First-principles data

We ran r²SCAN+SOC on Ba₂Ir₂BGe₂(010) surface (#12) (film 10.7 angstroms in thickness) and found that its average DOS within approximately ±0.2 eV of the Fermi level is 0.409 states/eV per atom. When a neutral vacant Tl site in TlCdZrF₇ (thallium cadmium zirconium fluoride) (#63) (40 atoms/cell) is calculated with r²SCAN+rVV10, the net spin magnetization integrated over the cell is 1 Bohr magnetons and the largest local spin magnetic moment μ_spin is 0.404 Bohr magnetons. We ran PBEsol on the (10-10) surface of La3MnGa3Ge2 (P-62m) (12.4 Å film) (remark: not the ground state) and found that its net magnetic moment μ is 0.28 μB per atom. When a neutral vacant Ca site in intermetallic Sr₃CaZn₂ (#123) (24 atoms/cell) is calculated with r2SCAN, the mean radial displacement of the defect's first coordination shell (positive outward) is -0.002 Å and the largest atomic shift in the host crystal is 0.027 Å. We ran PBEsol on Sr₃Al₃Si₂NbO₁₄ (#150) and found that its volume is 12.7 Å³ per atom. We ran r2SCAN on Cu replacing Ir in D019 WIr₃ (#194) (substitution level 1/18) and found that its a is 5.498 Å, its cell parameter along the c axis is 4.393 Å, its average bond length at the dopant site (12 nearest neighbors) is 2.723 Å and its ΔV/V (per-atom volumes) is -0.497 %. We ran HSE06+D3 on a freestanding sheet of TaVMo₂O₁₁ (tantalum vanadium molybdenum oxide) (#160) (layer count 2) and found that its calculated smallest direct gap is 2.036 eV. When intermetallic Zr₅Rh₄Cu(110) surface (#123) (film 9.3 angstroms in thickness) is calculated with PET-OMAD-S (machine-learned potential), the surface energy σ is 1.49 J/m². When Ba2IrCuS6 (I4/m) is calculated with N12 (remark: doubtful: it includes the strain energy of another functional's geometry), the heat of formation is -0.80 eV per atom. When C replacing N (site 2 of 4) in Sc₅InN₆ (scandium indium nitride) (#47) (substitution level 1/12) is calculated with HSE06, the calculated gap between the highest occupied and lowest unoccupied levels is 0.000 eV. We ran r2SCAN on a neutral Cd vacancy (next to 4 Te) in Cd3ZnS2Te2 (Pmm2) (32-atom cell) and found that its mean radial displacement of the defect's first coordination shell (positive outward) is -0.282 Å and its largest atomic shift in the host crystal is 0.343 Å. We ran HISS on intermetallic Nb₂Rh₃Zn(110) surface (#123) (film 8.1 angstroms in thickness) and found that its work function φ is 4.56 eV.